Chromium substituting for hafnium in Ge1 Hf3 O8 (P-43m) was studied in r²SCAN with HSE06 band edges, where its transition level above valence band (+2/+1) equals 0.95 eV and its transition level below conduction band (+2/+1) equals 5.16 eV.
a-ZrO2-Bi2O3-Nb2O5-Ta2O5 (molar ratio 77.3:16:3.7:3.1) was studied in DFT-r2SCAN (remark: a learned potential made the glass), where its static dielectric constant equals 27.385.
Au1 Cu8 Zn4 (Pmm2) was studied in DFT-r2SCAN, where its field gradient Vzz (Au) equals 21.7 ×10²¹ V/m², its field gradient's asymmetry (Au) equals 0.02, its quadrupole coupling size (Au) equals 287 MHz and its highest NQR line (Au) equals 143 MHz.
Aluminum substituting for germanium in zinc blende Ge0.5Si0.5 (F-43m) was studied in DFT-HSE06 (remark: this method failed its lab check on such levels), where its transition level below conduction band (0/-1) equals 1.07 eV.
Within DFT-r2SCAN, B1 Gd1 Ir1 N1 (P4/nmm) is found to have a quadrupole coupling size (Ir) of 881 MHz, a highest NQR line (Ir) of 440 MHz, a field gradient Vzz (B) of -0.97 ×10²¹ V/m², a quadrupole coupling size (B) of 0.953 MHz and a highest NQR line (B) of 0.476 MHz.
Within r²SCAN with spin–orbit coupling, hole carriers in Cu2 S2 Se1 Zr1 (C2/m) (remark: The undoped crystal's own electrons and holes change the coefficient by 10 μV/K or more up to 10¹⁸ per cm³ at 600 K and up to 10¹⁹ at 900 K, and the second set's often at heavier doping and lower temperature too. Those values hang on the gap, and on giving electrons and holes the same relaxation time. r2SCAN usually makes a gap too narrow. HSE06 gives these bands a gap of 1.23 eV) is found to have a Seebeck coefficient at 900 K (doping 1e+18 per cm³) of 48 μV/K.
Vanadium substituting for hafnium in Ba1 Hf1 N2 (P4/nmm) (in the growth limit that most favours this defect) was studied in r²SCAN with HSE06 band edges, where its formation energy with Fermi level in mid gap equals 0.56 eV.
Within DFT-r2SCAN, SrAgGe (P-6m2) is found to have a daylight through a 10 nm film of 43 %.
Within r²SCAN with HSE06 band edges, niobium substituting for titanium in Ba1 Mg3 N4 Ti1 (Cm) (in the growth limit that most favours this defect) (remark: further charges may be stable) is found to have a formation energy with Fermi level in mid gap of -0.03 eV.
La5Pd2Au2 (Cmce) was studied in DFT-r2SCAN, where its quadrupole coupling size (Au) equals 253 MHz and its highest NQR line (Au) equals 135 MHz.
Ag1 Au1 Hf4 N2 (Amm2) was studied in DFT-r2SCAN, where its field gradient Vzz (Au) equals 29.9 ×10²¹ V/m², its field gradient's asymmetry (Au) equals 0.11, its quadrupole coupling size (Au) equals 396 MHz and its highest NQR line (Au) equals 198 MHz.
Within DFT-r2SCAN, Co2 Ge1 La1 (P63/mmc) is found to have a bulk over shear modulus of 2.62.
Within DFT-r2SCAN, Hf1 Sc1 Zr6 (Amm2) is found to have an energy above hull of 28 meV/atom.
The 197Au Mössbauer spectrum of CsAuBr2Cl6 (P1) was studied in r²SCAN+rVV10, where its quadrupole splitting (Au) equals -0.25 mm/s, its field gradient Vzz (Au) equals -2.23 ×10²¹ V/m² and its field gradient's asymmetry (Au) equals 0.66.
F7 Rb3 U1 (Cm) was studied in r²SCAN+U, where its rms displacement along one axis at 298 K (Rb) equals 0.154 Å, its rms displacement along one axis at 298 K (U) equals 0.119 Å and its rms displacement along one axis at 298 K (F) equals 0.169 Å.
Au3 Hf1 Mg2 (P4/mmm) was studied in DFT-r2SCAN, where its quadrupole coupling size (Hf) equals 457 MHz and its highest NQR line (Hf) equals 97.9 MHz.
Within r²SCAN+U, Ag1 Co1 F6 K2 (C2/m) is found to have an energy above hull of 2 meV/atom and a density of 3.97 g/cm³.
Within DFT-r2SCAN, 193Ir Mössbauer spectroscopy of Ir1 Rh4 Ti5 (P4/mmm) is found to have a quadrupole splitting (Ir) of -0.26 mm/s, a field gradient Vzz (Ir) of -1.68 ×10²¹ V/m² and a field gradient's asymmetry (Ir) of 0.00.
Tellurium on the tantalum site in O9 Ta2 Te2 (P21/c) (crystallographic site 4e at (0.37, 0.0, 0.6), synthesis conditions most favoring the defect) was studied in r²SCAN with HSE06 band edges, where its formation energy with Fermi level at valence band top (charge +1) equals -1.92 eV, its formation energy with Fermi level at valence band top (charge 0) equals 1.38 eV and its formation energy with Fermi level at valence band top (charge -1) equals 3.61 eV.
Lu1 Te2 Tl1 (R-3m) was studied in r²SCAN with spin–orbit coupling (remark: The undoped crystal's own electrons and holes change the coefficient by 10 μV/K or more up to 10¹⁸ per cm³ at 900 K, and the second set's often at heavier doping and lower temperature too. Those values hang on the gap, and on giving electrons and holes the same relaxation time. r2SCAN usually makes a gap too narrow. HSE06 gives these bands a gap of 0.79 eV), where its undoped carriers of each sign (300 K) equals 8.1e+13 per cm³.
Within DFT-r2SCAN, La3IrIn5 (P-62m) is found to have a quadrupole coupling size (Ir) of 115 MHz and a highest NQR line (Ir) of 57.7 MHz.
Within r²SCAN with spin–orbit coupling, Ca1 Sr2 Te3 (P-3m1) is found to have a undoped Seebeck coefficient (c, 900 K) of -302 μV/K.
A missing oxygen atom neighboring strontium substituting for lanthanum in rhombohedral LAO (R-3c) was studied in DFT-HSE06 (remark: a level of Sr_La–v_O may be missing), where its transition level above valence band (+2/+1) equals 0.02 eV, its transition level below conduction band (+2/+1) equals 5.44 eV, its transition level above valence band (+1/0) equals 3.74 eV, its transition level below conduction band (+1/0) equals 1.72 eV, its transition level above valence band (0/-1) equals 4.17 eV and its transition level below conduction band (0/-1) equals 1.30 eV.
Within r²SCAN with spin–orbit coupling, Ac3 Al2 Cr1 O9 (P-3m1) is found to have an orbital moments (spins along c, Cr) of -0.021 μB.
Hf5Fe3 (P4/mmm) was studied in DFT-r2SCAN, where its spin wave stiffness equals 1340 meV Å² and its exchange stiffness equals 15 pJ/m.
Within HSE06 with spin–orbit coupling, Ga2 Se4 Sn1 (Cccm) is found to have a undoped conductivity over relaxation time (a, 900 K) of 2.6e-05 ×10¹⁸ per Ω m s, a undoped conductivity over relaxation time (b, 900 K) of 3.2e-05 ×10¹⁸ per Ω m s and a undoped conductivity over relaxation time (c, 900 K) of 7.8e-05 ×10¹⁸ per Ω m s.
Within DFT-r2SCAN, CaZnIrO5 (C2/c) is found to have a field gradient Vzz (Ir) of 14.7 ×10²¹ V/m², a field gradient's asymmetry (Ir) of 0.12, a quadrupole coupling size (Ir) of 291 MHz and a highest NQR line (Ir) of 146 MHz.
ordered CoAs0.5P0.5 (P21/m) was studied in r²SCAN with spin–orbit coupling, where its magnetic anisotropy constant equals 0.0033 MJ/m³ and its magnetic anisotropy energy equals 0.0005 meV per magnetic atom.
Within DFT-r2SCAN, Ag3 F14 Hf2 (P-1) is found to have a mean Bader basin volume (Ag) of 15.3 Å³, a mean Bader basin volume (Hf) of 9.5 Å³ and a mean Bader basin volume (F) of 15.1 Å³.
In3 Ru1 (P42/mnm) was studied in MS2, where its energy of formation equals -0.18 eV per atom.
Within r²SCAN with spin–orbit coupling, hole carriers in S4 Se2 W3 (P3m1) (remark: The undoped crystal's own electrons and holes change the coefficient by 10 μV/K or more up to 10¹⁹ per cm³ at 900 K, and the second set's often at heavier doping and lower temperature too. Those values hang on the gap, and on giving electrons and holes the same relaxation time. r2SCAN usually makes a gap too narrow. HSE06 gives these bands a gap of 1.06 eV) is found to have a highest power factor over relaxation time (300 K) of 2.7 ×10¹⁰ W/(m K² s), a highest power factor over relaxation time (600 K) of 7.3 ×10¹⁰ W/(m K² s) and a highest power factor over relaxation time (900 K) of 16 ×10¹⁰ W/(m K² s).
Na2BO2(OH) (Pnma) (at 300 K) was studied in DFT-r2SCAN, where its median lifetime (heat carriers along the worst direction) equals 1.5 ps.